DFT results

antipolar orthorhombic (Pbca) HfO2 with Cd on 9.38% of the cation sites and compensating vacancies on 4.69% of the O sites (stress-free, one quasi-random Hf29Cd3O61 cell) was studied in r²SCAN+rVV10, where its mean Bader charge of Cd equals 1.33 e, its mean Bader charge of Hf equals 2.72 e and its mean Bader charge of O equals -1.36 e. Cd-doped tetragonal (P42/nmc) HfO2 with Cd on 6.25% of cation sites and compensating vacancies on 3.12% of O sites (no applied stress, one SQS realization with cell contents Hf30Cd2O62) was studied in r²SCAN+rVV10 (remark: the tetragonal cell is distorted, and is tetragonal only on average), where its mean Bader charge of Cd equals 1.36 e, its mean Bader charge of Hf equals 2.73 e and its mean Bader charge of O equals -1.37 e. Within r²SCAN+rVV10, polar orthorhombic (Pca21) Hf0.5Zr0.5O2 with Cd on 9.38% of the cation sites and compensating vacancies on 4.69% of the O sites (stress-free, one quasi-random Zr15Hf14Cd3O61 cell) (remark: the polar phase is strongly distorted; a more distorted form of the stress-free polar phase is lower) is found to have a mean Bader charge of Cd of 1.35 e, a mean Bader charge of Hf of 2.72 e, a mean Bader charge of Zr of 2.69 e and a mean Bader charge of O of -1.35 e. Within r²SCAN+rVV10, vacancy-compensated Cd-doped Pca2₁ ZrO2, Cd on 3.12% of cation sites and vacancies on 1.56% of O sites (no applied stress, one SQS realization with cell contents Zr31CdO63) is found to have a mean Bader charge of Cd of 1.33 e, a mean Bader charge of Zr of 2.69 e and a mean Bader charge of O of -1.34 e. Within r²SCAN+rVV10, monoclinic P21/c Hf0.5Zr0.5O2 with 3.12% cation-site Cd doping and 1.56% of O sites vacant for charge compensation (no applied stress, one SQS realization with cell contents Zr16Hf15CdO63) is found to have a mean Bader charge of Cd of 1.33 e, a mean Bader charge of Hf of 2.72 e, a mean Bader charge of Zr of 2.68 e and a mean Bader charge of O of -1.35 e.